When a sheet of WVSe2Te2 (+1.5% uniaxial strain along a shortest lattice vector) is calculated with PET-MAD-S 1.6 (machine-learned potential), the total energy per atom referenced to zero strain is 1.522 meV atom⁻¹ and the 2D uniaxial stress σ (positive in tension) is 0.935 N/m.